{"compound": "tetragonal KCuBi2O2Se2", "space_group": "P-4m2, No. 115", "method": "MACE-MPA-0 (machine-learned potential)", "remark": "without LO-TO splitting", "highest Γ-point phonon frequency [1/cm]": 409}
{"compound": "orthorhombic Ge7C", "space_group": "Pmm2, No. 25", "system": "+3% biaxial strain in the (010) plane", "method": "GFN1-xTB (tight binding)", "atomic volume [Å^3/atom]": 22.0}
{"compound": "hexagonal La5CoPb3", "space_group": "P63/mcm, No. 193", "method": "PBE", "formation enthalpy [eV/atom]": -0.50}
{"compound": "triclinic Cu2HPS4", "space_group": "P1, No. 1", "method": "PBEsol", "conduction-band effective mass [mₑ]": 0.48}
{"compound": "rhombohedral YAlB2O6", "space_group": "R-3, No. 148", "method": "PBEsol", "formation enthalpy [eV/atom]": -3.02}
{"compound": "tetragonal Sc4In2GaN7", "space_group": "I4mm, No. 107", "system": "+1.6% uniaxial strain along [001]", "method": "PET-OMAD-S (machine-learned potential)", "atomic volume [Å^3/atom]": 11.5}
{"compound": "orthorhombic TaNbAs2", "space_group": "Imm2, No. 44", "system": "-2.4% biaxial strain in the (001) plane", "method": "vdW-DF2", "remark": "without LO-TO splitting", "highest Γ-point phonon frequency [1/cm]": 246}
{"compound": "Cd5OTe4", "space_group": "I-4m2", "system": "at 1.5 GPa", "method": "PET-OMat-S (machine-learned potential)", "atomic volume [Å^3/atom]": 30.1}
{"compound": "trigonal Al4TeSe2S", "space_group": "P3m1, No. 156", "method": "SevenNet-l3i5+D3(BJ) (machine-learned potential)", "G_H [GPa]": 11.84, "Young's modulus (Voigt–Reuss–Hill average) [GPa]": 30.29, "second-order elastic constant C11 [GPa]": 70.05, "second-order elastic constant C12 [GPa]": 24.18, "second-order elastic constant C13 [GPa]": 8.84, "second-order elastic constant C33 [GPa]": 21.49}
{"compound": "orthorhombic BaPrAlO4", "space_group": "Cmcm, No. 63", "method": "MACE-MPA-0 (machine-learned potential)", "atomic volume [Å^3/atom]": 13.7}
{"compound": "tetragonal Cd3Dy", "space_group": "I4/mmm, No. 139", "method": "r2SCAN", "electronic DOS in a window of about ±0.4 eV centered on the Fermi energy [states/eV per atom]": 1.248}
{"compound": "rhombohedral In4P3As", "space_group": "R3m, No. 160", "method": "PBEsol", "remark": "doubtful: the gap is so narrow that the bands may be inverted", "conduction-band effective mass [mₑ]": 0.02}